Computed values

formula & symmetry & theory & directionally averaged hole effective mass (harmonic mean) [m0] \\
\hline
Be2CuGaS4 & I-42m & r2SCAN+D4 & 0.644 \\